Sb (elemental antimony) in No. 225; DFT-LDA; DOS within ~0.4 eV of EF: 0.709 states/eV per atom
PaIr3 in No. 123, neutral Ir vacancy (site 1 of 2), biaxial ε∥ = +2.4% on (001), 32 atoms/cell; r²SCAN; DOS within ~0.4 eV of EF: 0.567 states/eV per atom
Ti3Zn3N in No. 227; GGA-PBE; DOS within ~0.4 eV of EF: 0.698 states/eV per atom
Ga2Al2N2AsP in P2, neutral Ga-on-P antisite, 32-atom cell; GGA-PBE; DOS within ~0.4 eV of EF: 0.149 states/eV per atom